{"compound": "RuCl2(CO)3 adsorbed on Ru/Si-terminated CsCl-type RuSi(110) precovered with 16.5 Ru per nm²", "system": "0.97 nm² cell", "method": "RPBE//rev-vdW-DF2", "remark": "the same calculation in rev-vdW-DF2 missed its lab check on clean surfaces; the program warned about an electronic state; an adsorbed state may be short-lived; it may split as it lands", "adsorption energy (negative if bound) [eV]": -3.73, "change in adsorption energy from the clean surface (positive if weaker) [eV]": -2.55}